Calculated properties

Task: estimate the r²SCAN+rVV10 result for a Co substitutional on Zn (6-fold site) in dizinc titanate (P4₃22) (1-in-8 replacement).
Answer: substitution energy 0.83 eV

Task: estimate the r2SCAN result for Bi substituting for Ge in stannite Cu2ZnGeS4 (I-42m) (1 in 4).
Answer: substitution energy 1.49 eV

Task: estimate the SevenNet-l3i5 (machine-learned potential) result for a Fe substitutional on Mn in Co8 Mn3 Si5 (Pm3̄m) (1-in-6 replacement).
Answer: substitution energy 0.30 eV

Q: What does mBEEF give for Bi substituting for Ca in CaCuSb (P63/mmc) (1 in 8) (remark: doubtful: it includes the strain energy of another functional's geometry)?
A: The substitution energy is 3.30 eV.

Task: estimate the HSE06 result for a Zn substitutional on Al (site 3 of 4) in Al4 As4 Cd1 S1 (R3m) (1-in-16 replacement) (remark: doubtful: it includes the strain energy of another functional's geometry).
Answer: substitution energy 1.72 eV

Task: estimate the HSE06 result for a Sb substitutional on Sn in Pt1 Ru1 Sc1 Sn1 (I4̄m2) (1-in-8 replacement) (remark: doubtful: it includes the strain energy of another functional's geometry).
Answer: substitution energy 0.23 eV

Task: estimate the r²SCAN+SOC result for a Pd substitutional on Ru in Nb4 Ru1 V1 (P4/mmm) (1-in-4 replacement).
Answer: substitution energy 0.73 eV

Q: What does MS1 give for an In substitutional on Al in Al2 Sn4 Sr3 (C2/m) (1-in-6 replacement)?
A: The substitution energy is -0.09 eV.

Task: estimate the r²SCAN+SOC result for a Ga substitutional on Si in Pd1 Pt1 Si1 (P4/nmm) (1-in-8 replacement).
Answer: substitution energy -0.14 eV

Task: estimate the MS0 result for Ge substituting for Al (next to 8 Al and 4 W) in Ti2WAgAl8 (P4mm) (1 in 16) (remark: doubtful: it includes the strain energy of another functional's geometry).
Answer: substitution energy 0.64 eV

Q: What does SOGGA give for an Al substitutional on Ta in rhombohedral double perovskite Ba₂BiTaO₆ (1-in-4 replacement) (remark: doubtful: it includes the strain energy of another functional's geometry)?
A: The substitution energy is 3.74 eV.

Task: estimate the PET-OMat-S (machine-learned potential) result for a Cu substitutional on Cr in Cr1 Mo1 Nb6 (I4/mmm) (1-in-4 replacement).
Answer: substitution energy 0.20 eV

Q: What does r2SCAN give for Ti substituting for Sc in ScCuZnAl (F-43m) (1 in 8) (remark: doubtful: it includes the strain energy of another functional's geometry)?
A: The substitution energy is 0.74 eV.

Task: estimate the MACE-MPA-0 (machine-learned potential) result for a Pd substitutional on Sn in chalcopyrite zinc tin diphosphide (1-in-8 replacement).
Answer: substitution energy 1.06 eV

Task: estimate the rSCAN result for a Si substitutional on Ge in Ga1 Ge1 Na1 S4 (I4̄) (1-in-4 replacement) (remark: doubtful: it includes the strain energy of another functional's geometry).
Answer: substitution energy -1.10 eV

Q: What does rev-vdW-DF2 give for an As substitutional on Mo in 2H-molybdenum(IV) telluride (P6₃/mmc) (1-in-8 replacement)?
A: The substitution energy is 2.81 eV.